r2SCAN+rVV10 predicts that ordered In0.25Ga0.25Al0.5Sb [R3m] has a theoretical band-gap energy of 0.44 eV.